First-principles data

* rock-salt rubidium hydride(110) surface, d_slab = 8.4 Å: optB86b-vdW E_surf 0.3 J/m^2
* FeNiB2(010) surface in Pmn2_1, d_slab = 10.2 Å: DFT (r2SCAN) (remark: doubtful: it includes the strain energy of another functional's geometry) E_surf 2.6 J/m^2